Computed values

ωB97M(2)//PBE0-D3(BJ) run on gas-phase reaction AlCl2(hmds) → AlCl2 + hmds, hmds: bis(trimethylsilyl)amido (remark: not checked against measurements) finished: bond dissociation enthalpy at 298 K = 474.8 kJ/mol
r²SCAN+rVV10 run on (001)-oriented silicon with an otherwise bare 2×1 surface and rebonded SB step edges, reaction H* + H* → H2(g) (recombinative desorption) at two neighbouring rebonded atoms at a step's foot (Ge-H and Ge-H), 4.73 nm² simulation cell (remark: a structure isn't fully relaxed; the steps were kept buckled, though a level form with spins is lower in some methods) finished: zero-point correction to the activation barrier = -0.10 eV, zero-point correction to the reaction energy (to the separated products) = -0.15 eV
RPBE//rev-vdW-DF2 run on IrF6* + BH2* → IrF5* + BH2F* on Ir(211) (remark: this method puts whole depositions too far uphill; a bond is so stretched that an adsorbate may be little more than its pieces) finished: reaction energy (each species adsorbed separately) = -1.05 eV
HSE06 + transition-state theory with r²SCAN prefactors run on V_O in a-In-Ga-Zn-O (In:Ga:Zn = 1:3:6), simulation cell of 154 atoms, sample ID 1 (remark: a learned potential made the glass; not checked against measurements) finished: log10 of the defect's diffusivity in cm²/s (at 100 °C, Fermi level at the conduction band minimum, with trapping at charge 0) = -26.6, log10 of the defect's diffusivity in cm²/s (at 200 °C, Fermi level at the conduction band minimum, with trapping at charge 0) = -20.9, log10 of the defect's diffusivity in cm²/s (at 300 °C, Fermi level at the conduction band minimum, with trapping at charge 0) = -17.2, log10 of the defect's diffusivity in cm²/s (at 400 °C, Fermi level at the conduction band minimum, with trapping at charge 0) = -14.7
RPBE at r²SCAN's lattice run on beta-Ga2O3 in C2/m, interstitial N, charge -1, at a 3-fold site of O, Cs symmetry, local vibrational mode: the only one, mainly a stretch of O-N (remark: its lab check passed, but had no case like this) finished: harmonic wavenumber = 1020 cm-1
scalar-relativistic Hartree-Fock run on an isolated pair of neutral He and Ir atoms, lowest electronic state found, relative to the separate atoms (remark: not checked against measurements; lacks spin-orbit coupling, which matters here) finished: interaction energy (1.2 Å apart) = 7.216 eV, interaction energy (1.3 Å apart) = 4.800 eV, interaction energy (1.4 Å apart) = 3.412 eV, interaction energy (1.5 Å apart) = 2.475 eV, interaction energy (1.6 Å apart) = 1.792 eV, interaction energy (1.8 Å apart) = 1.080 eV
r²SCAN+rVV10 run on Si(111) with every top Si atom bearing a single H, etch step (*Si)SiF3 + H2O2(g) → *Si(OH) + SiF3(OH)(g) (H2O2 breaking the last Si-Si back bond; once the site has reacted with 2 HF), in-plane supercell area: 1.15 nm2 finished: length of the new Si-O bond in the product = 1.67 Å
r²SCAN+rVV10 run on SiH2I2/Cu(111), clean surface, coverage 1.14 per nm², reacted: split into SiH2I (on Cu) and I (on Cu), 1 I-Si bond opened (remark: this method missed its lab check; other products may be lower) finished: reactive adsorption energy from the gas (negative if exothermic) = -2.68 eV
RPBE run on TiNi2Cu in Pmmn, No. 59, a < b setting (remark: not checked against measurements) finished: Fermi surface area summed over both spins = 25.7 Å⁻², mean Fermi velocity = 3.96 ×10⁵ m/s, density of states at the Fermi level = 0.575 states/(eV atom)
DFT (r2SCAN) run on amorphous InGaZnO4 of low density (5.24 g/cm³), O atom (bonded to 2 Ga and 1 Zn; 3.14 Å from the defect) at interstitial H (charge +1; as a hydroxyl; nearest metals In at 2.6 Å, In at 2.6 Å, In at 2.9 Å, Ga at 3.1 Å and In at 3.1 Å) (remark: such values missed their lab check; a learned potential made the glass; the sign means little, as η is near 1) finished: quadrupole coupling C_Q of ¹⁷O = 4.29 MHz, field-gradient asymmetry η = 0.99
a collision-limit estimate on ωB97M(2)//PBE0-D3(BJ) run on gas-phase reaction TiH4 → TiH3 + H (remark: not checked against measurements) finished: log10 of an upper bound on the high-pressure rate constant in s⁻¹ (200 °C) = -7.5, log10 of an upper bound on the high-pressure rate constant in s⁻¹ (300 °C) = -3.3, log10 of an upper bound on the high-pressure rate constant in s⁻¹ (400 °C) = -0.2
PBE0-D3(BJ) run on the gas-phase reaction AlMe2(NHMe) → AlMe2 + NHMe (remark: not checked against measurements) finished: bond dissociation enthalpy at 298 K = 402.6 kJ/mol, reaction entropy at 298 K and 1 bar = 168 J/(mol K)
rev-vdW-DF2//r²SCAN+rVV10 run on hydroxylated (0001) face of hexagonal-phase La2O3 in a rearranged configuration with OH, after exchanging 10.0 OH per square nanometer for fluorine, reaction OH(surface) + 1/2 F2(g) → F(surface) + 1/2 O2(g) + 1/2 H2(g), in-plane supercell area: 1.20 nm2 (remark: not checked against measurements; a rebuilt layer, which a real surface needn't reach) finished: mean reaction energy (from zero up to this coverage) = -1.03 eV
binary-encounter-Bethe (BEB) theory on Hartree-Fock orbitals with an ωB97M-V threshold run on gaseous VBr3, name: vanadium tribromide (remark: not checked against measurements; its ionization threshold is unsure; Hartree-Fock's electronic state may differ from DFT's) finished: total electron-impact ionization cross section at 10 eV = 0.0535 Å², total electron-impact ionization cross section at 12 eV = 0.354 Å², total electron-impact ionization cross section at 15 eV = 2.65 Å², total electron-impact ionization cross section at 20 eV = 6.51 Å², total electron-impact ionization cross section at 30 eV = 10.9 Å², total electron-impact ionization cross section at 50 eV = 14.0 Å²
scalar-relativistic LDA run on an isolated pair of neutral S and Ca atoms, lowest electronic state found, head-on collision, by centre-of-mass energy (remark: not checked against measurements) finished: distance of closest approach (at 1 eV) = 1.683 Å, distance of closest approach (at 3 eV) = 1.619 Å, distance of closest approach (at 10 eV) = 1.458 Å, distance of closest approach (at 30 eV) = 1.208 Å, distance of closest approach (at 100 eV) = 0.946 Å, distance of closest approach (at 300 eV) = 0.696 Å
r²SCAN with spin–orbit coupling + Boltzmann transport with a constant mean free path run on La2RhIn8 in P4/mmm, No. 123, r2SCAN-optimized geometry (remark: not checked against measurements) finished: transverse orbital magnetoresistance Δρ/ρ (averaged over three axes, with field times mean free path at 100 T nm) = 3.3 %, transverse orbital magnetoresistance Δρ/ρ (averaged over three axes, with field times mean free path at 1000 T nm) = 69 %, longitudinal orbital magnetoresistance Δρ/ρ (averaged over three axes, with field times mean free path at 100 T nm) = 1.5 %, longitudinal orbital magnetoresistance Δρ/ρ (averaged over three axes, with field times mean free path at 1000 T nm) = 22 %